Simulation summary

Calculations on clean Mo(211) (0.97 nm² supercell) with rev-vdW-DF2//r²SCAN+rVV10 (remark: r2SCAN+rVV10's magnetism here may be an artefact) yield a work function (WF) of 4.35 eV. Calculations on a free-standing 0.65 nm thick (111) film of Al2Sc (Fd-3m) (5 atomic layers, both faces Al-terminated and cut 1.64 Å above the next Sc layer) with PBEsol on rescaled r²SCAN geometries (remark: this method missed its lab check on elements' work functions) yield a WF of 4.46 eV. With rev-vdW-DF2, we obtain for an adlayer of NH2 on Al-terminated D023-ZrAl3(110) (1.47 nm² cell) (remark: the surface itself rearranges; lies above a mixture of thinner and denser layers in rev-vdW-DF2) an electron work function at a surface coverage of 8.2 nm⁻² of 2.27 eV and an adsorbate Bader charge, averaged over the adlayer, at 8.2 adsorbates/nm² of -0.93 e. Calculations on clean Pd(100) (1.21 nm² supercell) with r²SCAN+rVV10 (remark: its electronic state is in doubt; r2SCAN+rVV10's magnetism here may be an artefact) yield a work function (WF) of 5.14 eV. With RPBE//r²SCAN+rVV10, we obtain for F-covered Rh(100) at a coverage of 0.9 F atoms/nm², starting from the clean surface (1.15 nm² supercell) (remark: r2SCAN+rVV10 missed its lab check on level shifts) a work function (WF) of 5.09 eV and a ΔΦ relative to the unmodified surface of 0.17 eV. With r2SCAN meta-GGA, we obtain for an isolated 0.75 nm thick (101) slab of tetragonal CuAl<sub>2</sub> (I4/mcm) (12 atomic layers thick, terminated on each side by Al 0.34 Å above the next Cu plane before relaxation, ordered top-side O adsorption at 4.3×10¹⁴ atoms/cm²) (remark: this method missed its lab check on elements' work functions) an average work function of the top and bottom surfaces of 4.54 eV. Calculations on a restructured form of adsorbate-free C54-TiSi<sub>2</sub>(001) after adsorbing 3.8 F per nm² (1.57 nm² supercell) with rev-vdW-DF2//r²SCAN+rVV10 (remark: a rebuilt layer, which a real surface needn't reach) yield a work function (WF) of 5.58 eV and a ΔΦ relative to the unmodified surface of 1.00 eV. Calculations on a freestanding nanowire (growth direction [10-10], diameter 0.92 nm) of hexagonal Al<sub>3</sub>Ir (P6<sub>3</sub>/mmc) (32 atoms/cell, cell formula Al<sub>24</sub>Ir<sub>8</sub>) with PBEsol on rescaled r²SCAN geometries (remark: this method missed its lab check on elements' work functions; partly reconstructed from the ideal cut) yield a WF of 4.28 eV. Calculations on an adlayer of dmbd on Al/Ru-terminated RuAl(110) (1.77 nm² cell, dmbd: 2,3-dimethylbutadiene) with rev-vdW-DF2 (remark: at best metastable in rev-vdW-DF2; a forced packing, past saturation) yield an electron work function at a surface coverage of 4.5 nm⁻² of 3.27 eV and an adsorbate Bader charge, averaged over the adlayer, at 4.5 adsorbates/nm² of -0.71 e. With r²SCAN+rVV10, we obtain for S-covered Al(100) at a coverage of 0.8 S atoms/nm², starting from the clean surface (1.27 nm² supercell) (remark: this method missed its lab check on level shifts) a work function (WF) of 4.46 eV and a ΔΦ relative to the unmodified surface of 0.04 eV. With PBEsol on rescaled r²SCAN geometries, we obtain for a freestanding nanowire (growth direction [100], diameter 0.44 nm) of cubic HfN (Fm-3m) (6 atoms/cell, cell formula Hf<sub>3</sub>N<sub>3</sub>) (remark: this method missed its lab check on elements' work functions; run without spin, though it may be magnetic) a WF of 2.76 eV. Calculations on F-covered Cu(100) at a coverage of 15.8 F atoms/nm², starting from the clean surface (1.01 nm² supercell) with r²SCAN+rVV10 (remark: a rebuilt layer, which a real surface needn't reach; this method missed its lab check on level shifts) yield a work function (WF) of 6.48 eV and a ΔΦ relative to the unmodified surface of 1.88 eV. Calculations on F-covered W(100) at a coverage of 15.0 F atoms/nm², starting from the clean surface (0.80 nm² supercell) with rev-vdW-DF2//r²SCAN+rVV10 (remark: r2SCAN+rVV10 missed its lab check on level shifts; r2SCAN+rVV10's magnetism here may be an artefact) yield a work function (WF) of 6.49 eV and a ΔΦ relative to the unmodified surface of 1.91 eV. Calculations on an isolated 0.42 nm thick (110) slab of cubic AuAl<sub>2</sub> (Fm-3m) (number of atomic layers N = 2) with PBEsol on rescaled r²SCAN geometries (remark: this method missed its lab check on elements' work functions) yield a WF of 4.50 eV. Calculations on an isolated 1.08 nm thick (0001) slab of hexagonal Os (P6<sub>3</sub>/mmc) (5 atomic planes, ordered array of 7.7 O adatoms per nm² on the upper surface) with PBEsol on rescaled r²SCAN geometries (remark: this method missed its lab check on elements' work functions) yield an average work function of the top and bottom surfaces of 5.52 eV. With r2SCAN meta-GGA, we obtain for a freestanding nanowire (growth direction [001], diameter 1.54 nm) of orthorhombic HfSi<sub>2</sub> (Cmcm) (42 atoms/cell, cell formula Hf<sub>14</sub>Si<sub>28</sub>) (remark: this method missed its lab check on elements' work functions; partly reconstructed from the ideal cut) a WF of 4.15 eV. With rev-vdW-DF2, we obtain for an adsorbed layer of NH<sub>2</sub> on Al-terminated NiAl(100) (supercell area of 1.0 nm²) an electron work function at a surface coverage of 1.0 nm⁻² of 3.86 eV, an adsorbate Bader charge, averaged over the adlayer, at 1.0 adsorbates/nm² of -0.89 e, an electron work function at a surface coverage of 4.0 nm⁻² of 2.97 eV, an adsorbate Bader charge, averaged over the adlayer, at 4.0 adsorbates/nm² of -0.91 e, an electron work function at a surface coverage of 6.0 nm⁻² of 2.71 eV and an adsorbate Bader charge, averaged over the adlayer, at 6.0 adsorbates/nm² of -0.91 e. With GGA-PBEsol, we obtain for a free-standing 1.19 nm thick (0001) film of Co (P63/mmc) (6 atomic layers, with 9.6 N atoms/nm² adsorbed in an ordered layer on the top face) (remark: this method missed its lab check on elements' work functions) an average work function of the top and bottom surfaces of 5.61 eV. With rev-vdW-DF2, we obtain for O-covered Ni<sub>2</sub>Al<sub>3</sub>(10-11) surface with Al termination (atomic O adlayer) (supercell area of 1.21 nm²) (remark: the surface itself rearranges) an electron work function at a surface coverage of 6.6 nm⁻² of 4.90 eV, an adsorbate Bader charge, averaged over the adlayer, at 6.6 adsorbates/nm² of -1.73 e, an electron work function at a surface coverage of 12.4 nm⁻² of 4.79 eV and an adsorbate Bader charge, averaged over the adlayer, at 12.4 adsorbates/nm² of -1.71 e. With RPBE on rescaled r²SCAN geometries, we obtain for an isolated 1.75 nm thick (100) slab of cubic CoSi (P2<sub>1</sub>3) (32 atomic layers, both surfaces ending in Co/Si, truncated 0.87 Å above the next Co/Si layer, ordered top-side H adsorbate layer, 5.2 × 10¹⁴ atoms/cm²) (remark: this method missed its lab check on elements' work functions) an average work function of the top and bottom surfaces of 4.47 eV. Calculations on a freestanding nanowire (growth direction [100], diameter 0.63 nm) of orthorhombic Cu<sub>3</sub>Al (Pmmn) (11-atom periodic unit of composition Al<sub>3</sub>Cu<sub>8</sub>, a shorter than b) with PBEsol on rescaled r²SCAN geometries (remark: this method missed its lab check on elements' work functions) yield a WF of 4.03 eV. Calculations on a freestanding nanowire (growth direction [001], diameter 0.48 nm) of tetragonal W<sub>2</sub>N (I4<sub>1</sub>/amd) (12 atoms/cell, cell formula W<sub>8</sub>N<sub>4</sub>) with PBEsol on rescaled r²SCAN geometries (remark: this method missed its lab check on elements' work functions; counted from a Fermi level inside its gap) yield a WF of 3.80 eV. Calculations on O-covered Ta(110) at a coverage of 3.3 O atoms/nm², starting from the clean surface (0.92 nm² supercell) with r²SCAN+rVV10 (remark: this method missed its lab check on level shifts) yield a work function (WF) of 4.49 eV and a ΔΦ relative to the unmodified surface of -0.46 eV. With rev-vdW-DF2, we obtain for an adlayer of CuCp on Al/Cu-terminated η2-CuAl(001) (axes b < c < a) (1.48 nm² cell) an electron work function at a surface coverage of 2.7 nm⁻² of 3.97 eV, an adsorbate Bader charge, averaged over the adlayer, at 2.7 adsorbates/nm² of -0.82 e, an electron work function at a surface coverage of 3.4 nm⁻² of 4.04 eV, an adsorbate Bader charge, averaged over the adlayer, at 3.4 adsorbates/nm² of -0.74 e, an electron work function at a surface coverage of 4.1 nm⁻² of 4.28 eV and an adsorbate Bader charge, averaged over the adlayer, at 4.1 adsorbates/nm² of -0.70 e. Calculations on Ir(100) slab with an OH adsorbate layer (supercell area of 1.19 nm²) with rev-vdW-DF2 yield an electron work function at a surface coverage of 0.8 nm⁻² of 5.65 eV, an adsorbate Bader charge, averaged over the adlayer, at 0.8 adsorbates/nm² of -0.40 e, an electron work function at a surface coverage of 5.0 nm⁻² of 4.91 eV, an adsorbate Bader charge, averaged over the adlayer, at 5.0 adsorbates/nm² of -0.42 e, an electron work function at a surface coverage of 6.7 nm⁻² of 4.62 eV and an adsorbate Bader charge, averaged over the adlayer, at 6.7 adsorbates/nm² of -0.42 e. With RPBE on rescaled r²SCAN geometries, we obtain for a freestanding nanowire (growth direction [100], diameter 0.61 nm) of cubic TaN (Fm-3m) (12 atoms/cell, cell formula Ta<sub>6</sub>N<sub>6</sub>) (remark: this method missed its lab check on elements' work functions; partly reconstructed from the ideal cut) a WF of 3.24 eV. With r2SCAN meta-GGA, we obtain for a freestanding nanowire (growth direction [2-1-10], diameter 0.49 nm) of trigonal Pd<sub>2</sub>Al<sub>3</sub> (P-3m1) (5 atoms/cell, cell formula Al<sub>3</sub>Pd<sub>2</sub>) (remark: this method missed its lab check on elements' work functions; partly reconstructed from the ideal cut) a WF of 3.96 eV. Calculations on an isolated 0.7 nm thick (112) slab of tetragonal Al<sub>3</sub>Hf (I4/mmm) (Al3Ti-type (D0₂₂), slab of 3 atomic layers) with r2SCAN meta-GGA (remark: this method missed its lab check on elements' work functions) yield a WF of 4.07 eV. With r2SCAN meta-GGA, we obtain for an isolated 0.66 nm thick (112) slab of tetragonal NbP (I4<sub>1</sub>md) (asymmetric slab of 6 atomic layers, ordered N adlayer (3.4 atoms/nm²) on the Nb-terminated top surface) (remark: this method missed its lab check on elements' work functions; magnetic here, unlike the bulk, perhaps spuriously) an average work function of the top and bottom surfaces of 4.49 eV. Calculations on a free-standing 0.68 nm thick (112) film of NbAs (I41md) (6 atomic layers, unlike faces with the top one Nb-terminated, with 3.2 H atoms/nm² adsorbed in an ordered layer on the top face) with RPBE on rescaled r²SCAN geometries (remark: this method missed its lab check on elements' work functions) yield an average work function of the top and bottom surfaces of 4.14 eV. Calculations on F-covered Au(100) at a coverage of 5.9 F atoms/nm², starting from the clean surface (1.34 nm² supercell) with r²SCAN+rVV10 (remark: this method missed its lab check on level shifts) yield a work function (WF) of 7.13 eV and a ΔΦ relative to the unmodified surface of 2.01 eV. With RPBE on rescaled r²SCAN geometries, we obtain for an isolated 0.45 nm thick (0001) slab of hexagonal Re (P6<sub>3</sub>/mmc) (number of atomic layers N = 2) (remark: this method missed its lab check on elements' work functions) a WF of 4.59 eV.